Simulation summary

compound, case, functional, remark, "zero-point energy correction to the reaction energy, from separated reactants to product [eV]"
"Si(100)-(2×1) slab fully Br-capped at the dimers, one Br per dimer atom", "etch step (*Si)2SiBr2 + Br2(g) → (*Si)SiBr3 + *SiBr (Br2 breaking the Si-Si back bond; once the site has reacted with 1 Br2), 1.18 nm^2 surface supercell", r2SCAN+rVV10, includes the strain of a crowded layer; one ligand starts as a bridge to another atom; other bonds change too, 0.01